Within r2SCAN, with a whole hole, DyOF (dysprosium oxyfluoride) (R-3m, no. 166) (element: F, hole: whole) is found to have a position of the first maximum in the first derivative of the full-core-hole F K-edge XAS spectrum of 688.1 eV, an energy of the first absorption maximum at the fluorine K edge in the full-core-hole (FCH) approximation of 689.0 eV, a full-core-hole (FCH) F 1s photoabsorption cross section at the lowest-energy peak of 0.569 Mb and a F K-edge XAS energy at maximum intensity, E$_{max}$ (FCH) of 691.8 eV.
SnS2O6F2 (P21/c) (element: F, hole: whole) was studied in r2SCAN, with a whole hole, where its position of the first maximum in the first derivative of the full-core-hole F K-edge XAS spectrum equals 688.4 eV, its energy of the first absorption maximum at the fluorine K edge in the full-core-hole (FCH) approximation equals 688.8 eV, its full-core-hole (FCH) F 1s photoabsorption cross section at the lowest-energy peak equals 1.321 Mb and its F K-edge XAS energy at maximum intensity, E$_{max}$ (FCH) equals 688.8 eV.